Simulation summary

[HSE06//r2SCAN+rVV10] initially bare 4H-SiC(11-20) after adsorption of 18.6 H per nm², 1.07 nm² cell (remark: a rebuilt layer, which a real surface needn't reach; r2SCAN+rVV10 missed its lab check on level shifts): highest occupied level of the slab's upper half (relative to vacuum) = -5.97 eV, lowest unoccupied level of the slab's upper half (relative to vacuum) = -1.98 eV
[HSE06//r2SCAN+rVV10] GaN(10-10), with one F on each top Ga and one H on each top N, 0.99 nm² cell: highest occupied level of the slab's upper half (relative to vacuum) = -8.68 eV, lowest unoccupied level of the slab's upper half (relative to vacuum) = -4.83 eV
[r2SCAN+rVV10] hydroxylated rutile SnO₂(110) with 4.7 terminal and 4.7 bridging OH per nm², after replacement of 2.3 OH per nm² by Br, 1.29 nm² cell (remark: sensitive to the slab's thickness): highest occupied level of the slab's upper half (relative to vacuum) = -7.32 eV, lowest unoccupied level of the slab's upper half (relative to vacuum) = -5.68 eV
[r2SCAN+rVV10] α-quartz SiO2(10-10) with 7.6 vicinal silanols per nm², after adsorbing 6.1 HF per nm², 1.31 nm² cell: highest occupied level of the slab's upper half (relative to vacuum) = -8.09 eV, lowest unoccupied level of the slab's upper half (relative to vacuum) = -1.60 eV